HfTiMnRh (110) surface [P4mm, no. 99], 4.4 Å thick layer / r2SCAN (remark: doubtful) / WF 4.1 eV
LaRu2GeN (100) surface [Cmcm, no. 63], 7.9 Å thick layer / rev-vdW-DF2 / WF 4.0 eV
Nb2Rh5Pt5 (100) surface [C2/m, no. 12], 10.4 Å thick layer / PBEsol / WF 4.7 eV
VGeSb (100) surface [P4/nmm, no. 129], 5.4 Å thick layer / HSEsol (remark: doubtful) / WF 4.4 eV
PdAg3, film with its surfaces parallel to the (100) planes, film thickness ca. 12 Å, {0001} surface in the underlying hexagonal setting, Li substitution at the outermost Ag positions / r2SCAN / WF 3.7 eV
Ba3Pd2Ga2 [Immm], (100) surface, 4.3 Å film / r2SCAN+SOC / WF 2.7 eV
InAuZrTe3, film with its surfaces parallel to the (010) planes, thickness ≈ 8 Å, indices referred to the ordered cell, Hg substituted for the outermost In / PBEsol / WF 5.2 eV
IrRh3 [Pm-3m], (111) surface, 6.6 Å film / r2SCAN+SOC / WF 5.1 eV
Hf4VC5, film with its surfaces parallel to the (001) planes, slab thickness ca. 11 Å, Miller indices {100} in the underlying cubic lattice, Ge substitution at the outermost C positions / rev-vdW-DF2 / WF 4.4 eV
Co6PdNi (11-20) surface [P3m1, no. 156], 5.0 Å thick layer / r2SCAN+rVV10 / WF 4.6 eV
RuRh, film with its surfaces parallel to the (10-11) planes, ~9 Å thick ({20-21} of the parent hexagonal lattice), outermost Rh replaced by Ni / HISS / WF 4.7 eV
L21 YCu2In (110) surface, 9.2 Å thick layer / r2SCAN (remark: doubtful: the cells may differ in a second way, such as a distortion that only some of them made, so their differences needn't come from the stated change) / WF 3.8 eV
BSi2P (110) surface [I-42d, no. 122], 5.3 Å thick layer / r2SCAN / WF 4.8 eV
PtCuAl (11-20) surface [P-3m1, no. 164], 4.2 Å thick layer / r2SCAN+SOC / WF 4.8 eV
Ta2RuN3 (10-10) surface [P-62m, no. 189], 17.7 Å thick layer / mBEEF / WF 4.7 eV
MgHfAs2, film with its surfaces parallel to the (11-20) planes, thickness ≈ 8 Å, indices referred to the ordered cell, Sb substituted for the outermost As / LDA / WF 4.7 eV
Sc2CoGa [Fm-3m], (110) surface, 4.5 Å film / HSE06 (remark: not the ground state) / WF 3.5 eV
Fe2Co5Ge [Pbam], (100) surface, 9.7 Å film / PBEsol / WF 4.3 eV
HfTiCu (110) surface [P4/nmm, no. 129], 10.8 Å thick layer / HSE06 / WF 3.9 eV
Sr2As (100) surface [I4/mmm, no. 139], 4.8 Å thick layer / optB88-vdW / WF 2.1 eV
RhCu3 (100) surface [I4/mmm, no. 139], 5.5 Å thick layer / r2SCAN+SOC / WF 4.8 eV
Fe2Co2Ge (0001) surface [R-3m, no. 166], 12.4 Å thick layer / v2-sregTM / WF 4.2 eV
LaNiGa3 (100) surface [I-4m2, no. 119], 6.3 Å thick layer / HISS+SOC / WF 3.7 eV
In2PSb [P-3m1], (10-10) surface, 3.4 Å film / TM / WF 4.5 eV
TbNi2Ge2 (100) surface [I4/mmm, no. 139], 4.0 Å thick layer / HSE03 / WF 4.3 eV
BaAuAgGe2 [I-4m2], (100) surface, 9.1 Å film / HSE06 / WF 3.6 eV
Ti3Ru (110) surface [Fm-3m, no. 225], 11.0 Å thick layer / r2SCAN / WF 4.2 eV
V2Ir3Al [P4/mmm], (110) surface, 7.9 Å film / PBEsol / WF 4.9 eV
Pt2Cu (10-11) surface [R-3m, no. 166], 11.6 Å thick layer / PBEsol / WF 5.6 eV
YbTl3, (111) film, about 8 Å thick, with In for the outermost Tl / r2SCAN / WF 3.8 eV
Rh6CoPt2, film with its surfaces parallel to the (100) planes, approximately 11 Å thick, indexed in the unit cell of the ordered structure / r2SCAN (remark: doubtful) / WF 4.7 eV
Sc2CuGa2 (100) surface [P4/mbm, no. 127], 6.4 Å thick layer / LDA / WF 3.2 eV